{"compound": "HCl* on I-precovered Rh(111), 6.0 I nm⁻²", "system": "1.01 nm² surface supercell", "method": "rev-vdW-DF2", "Cl-H bond length within the adsorbate [Å]": 1.34}
{"compound": "adsorbed HCl on Al/Rh-terminated RhAl(110)", "method": "rev-vdW-DF2", "remark": "some starts fell apart, so it may be short-lived", "Cl-H bond length within the adsorbate [Å]": 1.33}
{"compound": "surface-bound HCl on silicon-terminated Mo5Si3(110)", "method": "rev-vdW-DF2", "Cl-H bond length within the adsorbate [Å]": 1.32}
{"compound": "HCl surface species on an WSi2(112) slab (tetragonal, Si-terminated)", "method": "rev-vdW-DF2", "Cl-H bond length within the adsorbate [Å]": 1.31}